First-principles data

Within DFT (PBE), F₅Fe₄O₃ (space group No. 38) (under uniaxial strain of -2.25% in the [010] direction, other dimensions fixed) (remark: doubtful) is found to have a near-Fermi-level density of states (DOS, window half-width ≈ 0.4 eV) of 0.356 states/eV per atom and a spin polarization near EF of -6.35 %.

alpha-Si₃Ta₅ (space group No. 140) ((110) in-plane biaxial strain of -0.5%) was studied in DFT (r2SCAN), where its near-Fermi-level density of states (DOS, window half-width ≈ 0.4 eV) equals 0.338 states/eV per atom, its E_strain equals 1.123 meV/atom and its mean in-plane stress (negative in compression) equals -2.266 GPa.

FeCoPt2 (space group Cmmm) was studied in DFT (PBEsol), where its near-Fermi-level density of states (DOS, window half-width ≈ 0.4 eV) equals 0.988 states/eV per atom, its spin polarization near EF equals -47.10 % and its max. atomic spin moment ms equals 2.960 Bohr magnetons.

C₃HfTa₂ (space group No. 12) (uniaxially strained by +3% along [010]) was studied in DFT (PBEsol), where its near-Fermi-level density of states (DOS, window half-width ≈ 0.4 eV) equals 0.287 states/eV per atom.

Mo₂PtS₈Ti (space group No. 156) was studied in DFT (r2SCAN), where its near-Fermi-level density of states (DOS, window half-width ≈ 0.4 eV) equals 0.286 states/eV per atom.

Within DFT (LDA), NiSi (space group No. 62) (in the unit cell of TiSi) is found to have a near-Fermi-level density of states (DOS, window half-width ≈ 0.4 eV) of 0.571 states/eV per atom.

Within LAK, C₂TaTi₃ (space group No. 194) is found to have a near-Fermi-level density of states (DOS, window half-width ≈ 0.4 eV) of 0.571 states/eV per atom.

Within DFT (PBEsol), W3Si (space group P42/nbc) is found to have a near-Fermi-level density of states (DOS, window half-width ≈ 0.4 eV) of 0.542 states/eV per atom.